Computed values

We ran r²SCAN on Co1 Ge1 Pt1 [P2_1/m] and found that its cobalt site moment is 1.54 μ_B, its platinum site moment is 0.05 μ_B and its germanium site moment is -0.05 μ_B.

We ran r2SCAN+U on Be2 F8 K1 V1 [R-3] and found that its vanadium site moment is 1.55 μ_B.

We ran r2SCAN+U on Ca2 Fe1 Ni1 O6 [C2/m] and found that its nickel site moment is 0.98 μ_B and its iron site moment is 3.20 μ_B.

We ran r²SCAN on Cr1 Li4 O6 Pd1 [C2] and found that its chromium site moment is 1.67 μ_B.

We ran r²SCAN on Mn1 Ni1 Zn1 [Imm2] and found that its manganese site moment is 3.72 μ_B, its nickel site moment is 0.63 μ_B and its zinc site moment is -0.03 μ_B.

When LaCe(AsO4)2 [I-4m2] is calculated with r2SCAN+U, the cerium site moment is 0.95 μ_B.

We ran r2SCAN+rVV10 on Cs2 Cu1 Mn1 S4 [Fddd] and found that its copper site moment is -0.09 μ_B, its manganese site moment is 2.10 μ_B and its sulfur site moment is -0.04 μ_B.

We ran r²SCAN on Co1 Pt5 Rh6 [Immm] and found that its cobalt site moment is 2.35 μ_B.

When Cr1 Ga1 Te3 [Pnma] is calculated with r2SCAN+rVV10, the chromium site moment is 3.17 μ_B.

We ran r²SCAN on Ir1 Mo1 V2 [P4/mmm] and found that its vanadium site moment is 0.56 μ_B and its molybdenum site moment is -0.34 μ_B.

When Fe5 Pd1 [Cmmm] is calculated with r²SCAN, the palladium site moment is 0.49 μ_B.

When Nb1 Ta1 Ti1 Zr1 [F-43m] is calculated with r²SCAN, the zirconium site moment is 0.22 μ_B, the titanium site moment is 1.14 μ_B, the tantalum site moment is 0.22 μ_B and the niobium site moment is -0.48 μ_B.